{"compound": "tetragonal LaIrSi3", "space_group": "I4mm", "method": "AM05", "density of states within about 0.2 eV of the Fermi energy [states/eV per atom]": 0.322}
{"compound": "trigonal barium metaantimonate", "space_group": "P-31m", "method": "DFT (PBEsol)", "D_calc [g/cm3]": 5.587, "mean nearest-neighbour (NN) spacing [Å]": 2.085, "lattice parameter along the a axis [Å]": 5.335, "length of lattice vector c [Å]": 5.750, "mean Ba-site bond distance (CN = 6) [Å]": 2.689, "experiment": "a = 5.3, c = 5.75 Å (PbSb2O6 type)"}
{"compound": "tetragonal ScInN2", "space_group": "P4/mmm", "system": "-1% (001) biaxial strain", "method": "DFT (PBEsol)", "remark": "without LO-TO splitting", "top zone-centre optical mode [cm⁻¹]": 495}
{"compound": "ZnTe", "space_group": "F-43m", "system": "+1% biaxial strain in the (001) plane, other dimensions held", "method": "LAK", "average electron effective mass [m_0]": 0.11, "experiment": "unstrained ZnTe (cubic (Td), F-43m): electron mass = 0.12 m_e (single crystal)"}
{"compound": "rhombohedral ZrTiN2", "space_group": "R-3m", "method": "DFT-LDA", "density of states within about 0.2 eV of the Fermi energy [states/eV per atom]": 0.377, "average Fermi velocity [10⁵ m/s]": 6.991}
{"compound": "cubic RbNa3Br4", "space_group": "Pm-3m", "method": "DFT-LDA", "formation energy from the elements [eV/atom]": -1.78}
{"compound": "rock-salt SrSe", "space_group": "Fm-3m", "method": "DFT (PBE)", "ν_VRH": 0.230, "longitudinal sound velocity vl (polycrystalline) [km/s]": 4.180, "transverse acoustic velocity vT in polycrystalline form [km/s]": 2.474, "ΘD (elastic) [K]": 259.2}
{"compound": "H2CdO2", "space_group": "P-3m1", "system": "+1% biaxial strain in the (0001) plane", "method": "PBEsol+D3", "total energy per atom referenced to zero strain [meV atom⁻¹]": 0.917, "average in-plane stress (tensile positive) [GPa]": 1.536}